rSCAN gives orthorhombic B5N3As2 (Imm2, #44) (using the B5N3P2 cell parameters) (remark: doubtful) a n(589 nm) of 2.651.